DFT results

When Cd2Si2PSbAs2 (space group C2) (-1% axial strain in the [010] direction) is calculated with r2SCAN0, the calculated smallest direct gap is 2.174 eV, the energy relative to the unstrained cell is 0.541 meV/atom and the uniaxial stress, positive in tension is -0.710 GPa.